Calculated properties

crystal  space group  system  functional  remark  result
hexagonal Nb4InSiC2  P-6m2  neutral Nb self-interstitial, 32-atom cell, from the pure elements  r2SCAN+SOC  doubtful: it includes the strain energy of another functional's geometry  formation enthalpy 1.57 eV
monoclinic La2YLuO6  P2_1/c  Ti on the Lu site, 1 in 4  DFT-r2SCAN  -  theoretical largest eigenvalue gap in the neighborhood of the Fermi level 3.091 eV; theoretical HOMO-LUMO energy gap ΔEHL 0.795 eV
La2Au4GaGe3  C222  As substituting for Ge (4-fold site), 1 in 9  DFT-HSE06  -  electronic density of states near the Fermi level (within about 0.4 eV) 0.292 states/eV per atom
MgHgS2  Cm  Cu substituting for Mg (site 2 of 2), 1 in 8  GAM  doubtful: it includes the strain energy of another functional's geometry  substitution energy E_sub 2.81 eV
Ca3Pt4Zn7  P-1  Al substituting for Zn (next to 3 Pt and 5 Zn), 1 in 14  HISS  -  electronic density of states near the Fermi level (within about 0.4 eV) 0.311 states/eV per atom
rhombohedral SrIn2SnO6  R-3  (11-20) surface, 5.5 Å film  DFT-HSE06  -  theoretical lowest direct bandgap 3.346 eV
triclinic MgZn7S7Te  P1  neutral S vacancy (site 6 of 7), 32-atom cell, from the pure elements  r2SCAN+SOC  doubtful: it includes the strain energy of another functional's geometry  formation enthalpy 4.16 eV
AcZnAsO  P4/nmm  (100) surface, 6.2 Å film  DFT-HSE06  -  surface energy 0.90 J m⁻²
monoclinic Pd7ZnAs2Te2  C2/m  Pt on the Pd site (6-fold site), 1 in 28  DFT-PBEsol  -  substitution energy E_sub -0.03 eV
Ti4AlSiN2  P-6m2  neutral Al vacancy, 32-atom cell  r2SCAN+D3(BJ)-ATM  -  electronic density of states near the Fermi level (within about 0.4 eV) 0.525 states/eV per atom
orthorhombic Mg5PdZn2  Fmmm  Ag on the Pd site, 1 in 4  DFT-PBEsol  doubtful  electronic density of states near the Fermi level (within about 0.4 eV) 0.311 states/eV per atom
GaAlCl4  P21/c  O substituting for Cl (site 2 of 4), 1 in 16  SCAN+rVV10  -  total magnetic moment per cell 1 μ_B; maximum spin magnetic moment on a single atom 0.438 μ_B
Hf6VAs2  P-62m  (10-10) surface, 19.1 Å film  WC  -  electronic density of states near the Fermi level (within about 0.2 eV) 0.918 states/eV per atom
tetragonal Ta4AlSi  I422  -  DFT (LDA)  doubtful: it includes the strain energy of another functional's geometry  E_form -0.36 eV/atom
monoclinic MgVI4  P2/m  two-dimensional (2D) nanosheet, 2 layers  MS1  -  CBM depth below vacuum 2.79 eV
Ca3PdAl3Ge2  P31m  As substituting for Ge, 1 in 6  SG4  doubtful: it includes the strain energy of another functional's geometry  substitution energy E_sub -0.88 eV